DFT results

Crystal	Symmetry	System	Method	Remark	Result
peracetic acid oxidation of the Ge-H bond of the germanium model cluster Ge(GeH3)F2-H in water	-	concerted oxidation with 3 additional explicit waters, etchant concentration 1 mol L⁻¹	ωB97M-V/SMD//B3LYP-D4	this method missed its lab check; probably too high, as this functional overestimates saddles with a long O-O bond	Gibbs energy of the transition state relative to the separated reactants (2 Ge-O bonds form, H-O forms, Ge-H breaks, O-O breaks and 2 H transfers, 25 °C) 138.7 kJ/mol
*CH2OH → *HCHO + *H over Rh(111)	-	-	r2SCAN+rVV10//rev-vdW-DF2	not checked against measurements; the slab's lower magnetic state isn't used	ΔE_rxn (species adsorbed separately) -0.29 eV
product complex of the gas-phase reaction Si(OCH3)3(CH2CH2CH3) + B(OH)(OSiH3)2 → Si(OCH3)2(CH2CH2CH3)(OB(OSiH3)2) + CH3OH	-	singlet; second reactant: a molecular model of boron's hydroxyl; surface modeled: silica	ωB97X-D3(BJ)	-	d(H–O) for the bond formed by the reaction 0.97 Å; Mayer bond order (MBO) of the H–O bond created during the reaction 0.94
PdTeI	P42/mmc	r2SCAN structure	r2SCAN + SOC	without dispersion, so weakly bound layers or chains may lie too far apart	resistivity–mean free path product for transport along a, constant-λ approximation 231 ×10⁻¹⁶ Ω m²; ρλ along the c axis at constant λ 10.2 ×10⁻¹⁶ Ω m²; resistivity times electron mean free path (same λ for all states, from the directional mean of the conductivity) 28.1 ×10⁻¹⁶ Ω m²
monoclinic hafnium dioxide	P2_1/c, no. 14	Ti at the Hf position, charge +1, spin 1/2, about C1 symmetry, nucleus: O with 1 Ti at 1.88 Å and 2 Hf at 2.16 to 2.21 Å, 2.6 Å from the atom with the most spin	r2SCAN on HSE06 geometries	-	CQ(¹⁷O) -1.92 MHz; Voronoi atomic spin population ρ 0.103 electrons
gaseous Nb(NtBu)H2	-	name: (tert-butylimido)dihydridoniobium	binary-encounter-Bethe (BEB) theory on Hartree-Fock orbitals with an ωB97M-V threshold	not checked against measurements; Hartree-Fock's electronic state may differ from DFT's	total electron-impact ionization cross section Q_ion(50 eV) 17.7 Å²; total electron-impact ionization cross section Q_ion(70 eV) 18.6 Å²; total electron-impact ionization cross section Q_ion(100 eV) 18.0 Å²; total electron-impact ionization cross section Q_ion(200 eV) 14.2 Å²; total electron-impact ionization cross section Q_ion(500 eV) 8.27 Å²; total electron-impact ionization cross section Q_ion(1000 eV) 5.00 Å²
TiHCpCl2 adsorbed on Al-terminated Al3Ti(110)	-	-	rev-vdW-DF2	this method missed its lab check	energy of formation from Ti(s), CH4(g), HCl(g) and H2(g) 0.50 eV
Pt	Fm-3m	free-standing 1.8 nm thick (110) film, 13 atomic layers, 300 K, current along [001]	PBEsol + non-self-consistent spin-orbit coupling	not checked against measurements	width-normalized ballistic conductance at ΔEF = -0.2 eV 23.2 G₀/nm; width-normalized ballistic conductance at ΔEF = -0.1 eV 23.0 G₀/nm; width-normalized ballistic conductance at ΔEF = +0.1 eV 22.9 G₀/nm; width-normalized ballistic conductance at ΔEF = +0.2 eV 22.2 G₀/nm
Al(CH3)2Cl(ads) on Mo(110)	-	-	optB88-vdW//rev-vdW-DF2	the same calculation in rev-vdW-DF2 missed its lab check on binding energies; some starts fell apart, so it may be short-lived	ΔG_ads (harmonic approximation, 200 °C, 10 Pa) -0.57 eV; ΔG_ads (harmonic approximation, 300 °C, 10 Pa) -0.28 eV; ΔG_ads (harmonic approximation, 400 °C, 10 Pa) 0.00 eV
r-TiO2 (rutile phase)	-	(101) film strained 25% of the way to the lattice of RuO2, space group P21/c, the ideal rutile cell's axes	PBEsol on r2SCAN+rVV10 geometries	not checked against measurements	mean Born effective charge Z*aa of Ti 6.35 e; average Born dynamical charge of Ti along b 6.28 e; ⟨Z*cc⟩ of Ti 7.64 e; mean Born effective charge Z*aa of O -3.18 e; average Born dynamical charge of O along b -3.14 e; ⟨Z*cc⟩ of O -3.82 e
Er-doped, O-deficient tetragonal HfO2 (P42/nmc) with Er on 12.5% of cation sites and compensating vacancies on 3.12% of O sites	-	unstressed, disorder represented by a single Hf28Er4O62 quasirandom cell	r2SCAN+rVV10	the tetragonal cell is distorted, and is tetragonal only on average	effective coordination number around Er 7.8; average bond length of Er 2.325 Å; effective coordination number around Hf 6.7; average bond length of Hf 2.135 Å; effective coordination number around O 3.5; average bond length of O 2.154 Å
Mn adatom on free-standing 1H-WSe2 monolayer with a WSe_3 vacancy cut from the upper face, one W removed with three of its Se neighbours	-	adsorbed state for incidence from below	r2SCAN+rVV10	this method missed its lab check	height above the mid-plane of the sheet -0.36 Å